Simulation summary

1. PdSi (palladium monosilicide) [Pnma], freestanding 1.23 nm thick membrane with (001) surface orientation, made, atomic layers: 16, termination: Si on Pd (both surfaces), as-cut outer layer spacing: 0.73 Å, temperature: 300 K, current direction: [010], projection: atomic spheres: DFT-r2SCAN ballistic conductance projected onto layer 7 from the top (Pd), normalised to the total 7.5 %, ballistic conductance projected onto layer 8 from the top (Si), normalised to the total 2.9 %
2. Al3Ti (titanium trialuminide) [I4/mmm], freestanding 1.13 nm thick membrane with (101) surface orientation, made, D0_22, 13-layer slab, both surfaces Al-terminated, cleavage plane 0.87 Å above the next Al plane, T = 300 K, transport along [010], atomic-sphere projection: DFT-r2SCAN ballistic conductance projected onto layer 1 from the top (Al), normalised to the total 3.7 %, ballistic conductance projected onto layer 2 from the top (Al), normalised to the total 1.2 %, ballistic conductance projected onto layer 3 from the top (Ti), normalised to the total 27.7 %, ballistic conductance projected onto layer 4 from the top (Al), normalised to the total 1.7 %, ballistic conductance projected onto layer 5 from the top (Al), normalised to the total 1.3 %, ballistic conductance projected onto layer 6 from the top (Al), normalised to the total 1.3 %
3. Ni (nickel) [Fm-3m], suspended 0.73 nm diameter [100]-oriented nanowire, 14-atom repeat unit, axial transport at 300 K, atomic-sphere projection: DFT-PBEsol (remark: a lower magnetic state may have been missed) fraction of the ballistic conductance carried by undercoordinated atoms 89.0 %
4. CuAl2 (copper dialuminide) [I4/mcm], freestanding 0.75 nm thick membrane with (101) surface orientation, made, 12 atomic layers thick, terminated on each side by Al 0.34 Å above the next Cu plane before relaxation, ordered top-side Cl adsorption at 4.3×10¹⁴ atoms/cm², [1-1-1] transport at 300 K, resolved by projection onto atom-centered spheres: DFT-r2SCAN fraction of the ballistic conductance carried by the adsorbed Cl atoms 3.5 %, ballistic conductance projected onto layer 1 from the top (Al), normalised to the total 4.8 %, ballistic conductance projected onto layer 2 from the top (Cu), normalised to the total 12.8 %, ballistic conductance projected onto layer 3 from the top (Al), normalised to the total 4.8 %, ballistic conductance projected onto layer 4 from the top (Al), normalised to the total 5.2 %, ballistic conductance projected onto layer 5 from the top (Cu), normalised to the total 12.3 %
5. TiSi2 (titanium disilicide) [Cmcm], freestanding 4.28 nm thick membrane with (010) surface orientation, made, atomic layers: 31, termination: Si on Ti (both surfaces), as-cut outer layer spacing: 1.99 Å, temperature: 300 K, current direction: [100], projection: atomic spheres: DFT-r2SCAN ballistic conductance projected onto layer 13 from the top (Si), normalised to the total 0.5 %, ballistic conductance projected onto layer 14 from the top (Si), normalised to the total 0.5 %, ballistic conductance projected onto layer 15 from the top (Ti), normalised to the total 5.4 %, ballistic conductance projected onto layer 16 from the top (Si), normalised to the total 1.2 %, ballistic conductance projected onto layer 17 from the top (Ti), normalised to the total 5.4 %, ballistic conductance projected onto layer 18 from the top (Si), normalised to the total 0.5 %
6. Au (gold) [Fm-3m], freestanding 1.19 nm thick membrane with (111) surface orientation, made, 5-atomic-layer slab, ordered O adsorption on the top side at 6.8 × 10¹⁴ atoms/cm², conduction along [10-1] at 300 K, site-projected within atomic spheres: DFT-r2SCAN (remark: partly reconstructed from the ideal cut; the adsorbed layer is unstable against desorbing as molecules) fraction of the ballistic conductance carried by the adsorbed O atoms 6.1 %, layer-resolved ballistic conductance fraction (layer 1 from the top) 13.7 %, layer-resolved ballistic conductance fraction (layer 2 from the top) 19.0 %, layer-resolved ballistic conductance fraction (layer 3 from the top) 20.7 %, layer-resolved ballistic conductance fraction (layer 4 from the top) 20.4 %, layer-resolved ballistic conductance fraction (layer 5 from the top) 20.2 %
7. Al2Sc [Fd-3m], freestanding 2.4 nm thick membrane with (111) surface orientation, made, atomic layers: 21, termination: Al on Sc (both surfaces), as-cut outer layer spacing: 1.64 Å, temperature: 300 K, current direction: [10-1], projection: atomic spheres: DFT-r2SCAN ballistic conductance projected onto layer 7 from the top (Al), normalised to the total 0.8 %, ballistic conductance projected onto layer 8 from the top (Sc), normalised to the total 8.4 %, ballistic conductance projected onto layer 9 from the top (Al), normalised to the total 2.1 %, ballistic conductance projected onto layer 10 from the top (Sc), normalised to the total 8.4 %, ballistic conductance projected onto layer 11 from the top (Al), normalised to the total 0.7 %
8. CoSi (cobalt monosilicide) [P2_13], freestanding 1.75 nm thick membrane with (100) surface orientation, made, 32 atomic layers, Co/Si termination on both surfaces, each cut 0.87 Å above the next Co/Si layer, ordered F adlayer on the top surface at 5.2 atoms/nm², T = 300 K, transport along the higher-conductance in-plane <100> direction, projected onto atomic spheres: DFT-r2SCAN (remark: magnetic here, unlike the bulk, perhaps spuriously; functionals differ widely on its moments) ballistic conductance projected onto layer 12 from the top (Co), normalised to the total 4.2 %, ballistic conductance projected onto layer 13 from the top (Co), normalised to the total 2.9 %, ballistic conductance projected onto layer 14 from the top (Si), normalised to the total 0.2 %, ballistic conductance projected onto layer 15 from the top (Si), normalised to the total 0.2 %, ballistic conductance projected onto layer 16 from the top (Co), normalised to the total 3.4 %, ballistic conductance projected onto layer 17 from the top (Co), normalised to the total 2.9 %
9. Ta2N [P-3m1], free-standing 1.24 nm thick (10-10) film, 14 atomic layers, both faces Ta-terminated and cut 0.89 Å above the next Ta layer, 300 K, current along [1-210], by projection on atomic spheres: DFT-r2SCAN (remark: magnetic here, unlike the bulk, perhaps spuriously; functionals differ widely on its moments) ballistic conductance projected onto layer 7 from the top (Ta), normalised to the total 8.1 %
10. TaC (tantalum(IV) carbide) [Fm-3m], freestanding 2.9 nm thick membrane with (100) surface orientation, made, 13 atomic layers thick, [011] transport at 300 K, states projected onto atom-centered spheres: DFT-r2SCAN proportion of the total ballistic conductance G_bal on the Ta and C atoms of plane 1 from the top 7.4 %, proportion of the total ballistic conductance G_bal on the Ta and C atoms of plane 2 from the top 8.7 %, proportion of the total ballistic conductance G_bal on the Ta and C atoms of plane 3 from the top 7.5 %, proportion of the total ballistic conductance G_bal on the Ta and C atoms of plane 4 from the top 7.1 %, proportion of the total ballistic conductance G_bal on the Ta and C atoms of plane 5 from the top 7.9 %, proportion of the total ballistic conductance G_bal on the Ta and C atoms of plane 6 from the top 7.7 %
11. Al3Zr (zirconium trialuminide) [I4/mmm], freestanding 5.38 nm thick membrane with (001) surface orientation, made, 37-atomic-layer D023 slab, both terminations Al, each cut 2.14 Å above the adjacent Al/Zr layer below it, 300 K, in-plane current along [010], partitioned by projection onto atomic spheres: DFT-r2SCAN ballistic conductance projected onto layer 19 from the top (Al), normalised to the total 1.3 %
12. Al3Sc (scandium trialuminide) [Pm-3m], freestanding 3.07 nm thick membrane with (111) surface orientation, made, 13-atomic-layer slab, ordered F adsorption on the top side at 3.5 × 10¹⁴ atoms/cm², conduction along [10-1] at 300 K, site-projected within atomic spheres: DFT-r2SCAN proportion of the total ballistic conductance G_bal on the Al and Sc atoms of plane 12 from the top 7.9 %, proportion of the total ballistic conductance G_bal on the Al and Sc atoms of plane 13 from the top 8.5 %
13. Cu2Al3 [P-3m1], freestanding 2.91 nm thick membrane with (10-10) surface orientation, made, 25 atomic layers, Al-terminated on both sides, T = 300 K, transport along [1-210], projected onto atomic spheres: DFT-r2SCAN ballistic conductance projected onto layer 1 from the top (Al), normalised to the total 3.8 %, proportion of the total ballistic conductance G_bal on the Al and Cu atoms of plane 2 from the top 6.9 %, proportion of the total ballistic conductance G_bal on the Al and Cu atoms of plane 3 from the top 5.8 %, ballistic conductance projected onto layer 4 from the top (Al), normalised to the total 1.7 %, proportion of the total ballistic conductance G_bal on the Al and Cu atoms of plane 5 from the top 4.9 %, proportion of the total ballistic conductance G_bal on the Al and Cu atoms of plane 6 from the top 5.2 %
14. OsAl [Pm-3m], suspended 0.99 nm diameter [110]-oriented nanowire, 24 atoms per unit cell, composition Al12Os12, T = 300 K, transport along the wire axis, projected onto atomic spheres: DFT-r2SCAN (remark: partly reconstructed from the ideal cut; very sensitive to the Fermi level) fraction of the ballistic conductance carried by undercoordinated atoms 92.0 %
15. Ti (titanium) [P6_3/mmc], freestanding 2.9 nm thick membrane with (10-11) surface orientation, made, film of 26 atomic layers, two Ti-terminated surfaces cut 0.37 Å above the underlying layer, conduction along [1-210] at 300 K, site-projected using atomic spheres: DFT-r2SCAN (remark: magnetic here, unlike the bulk, perhaps spuriously; functionals differ widely on its moments) layer-resolved ballistic conductance fraction (layer 1 from the top) 3.2 %, layer-resolved ballistic conductance fraction (layer 2 from the top) 4.1 %, layer-resolved ballistic conductance fraction (layer 3 from the top) 3.0 %, layer-resolved ballistic conductance fraction (layer 4 from the top) 3.1 %, layer-resolved ballistic conductance fraction (layer 5 from the top) 3.8 %, layer-resolved ballistic conductance fraction (layer 6 from the top) 3.9 %
16. Ru [P63/mmc], free-standing 2.99 nm thick (0001) film, 14 atomic layers, with 7.9 H atoms/nm² adsorbed in an ordered layer on the top face, 300 K, current along [11-20], by projection on atomic spheres: DFT-r2SCAN layer-resolved ballistic conductance fraction (layer 12 from the top) 6.8 %, layer-resolved ballistic conductance fraction (layer 13 from the top) 6.4 %, layer-resolved ballistic conductance fraction (layer 14 from the top) 9.5 %
17. NbAs [I41md], free-standing 2.95 nm thick (001) film, 20 atomic layers, unlike faces with the top one Nb-terminated, with 8.3 N atoms/nm² adsorbed in an ordered layer on the top face, 300 K, current along the less conductive in-plane <100> axis, by projection on atomic spheres: DFT-r2SCAN ballistic conductance projected onto layer 12 from the top (As), normalised to the total 0.7 %, ballistic conductance projected onto layer 13 from the top (Nb), normalised to the total 4.7 %, ballistic conductance projected onto layer 14 from the top (As), normalised to the total 1.3 %, ballistic conductance projected onto layer 15 from the top (Nb), normalised to the total 8.2 %, ballistic conductance projected onto layer 16 from the top (As), normalised to the total 1.0 %, ballistic conductance projected onto layer 17 from the top (Nb), normalised to the total 7.1 %
18. MoP [P-6m2], free-standing 0.65 nm thick (11-20) film, 4 atomic layers, with 5.6 Cl atoms/nm² adsorbed in an ordered layer on the top face, 300 K, current along [0001], by projection on atomic spheres: DFT-r2SCAN (remark: magnetic here, unlike the bulk, perhaps spuriously; functionals differ widely on its moments; the adsorbed atoms are so close that they probably repel and overlap) fraction of the ballistic conductance carried by the adsorbed Cl atoms 1.4 %, proportion of the total ballistic conductance G_bal on the Mo and P atoms of plane 1 from the top 21.7 %, proportion of the total ballistic conductance G_bal on the Mo and P atoms of plane 2 from the top 23.1 %, proportion of the total ballistic conductance G_bal on the Mo and P atoms of plane 3 from the top 19.0 %, proportion of the total ballistic conductance G_bal on the Mo and P atoms of plane 4 from the top 34.8 %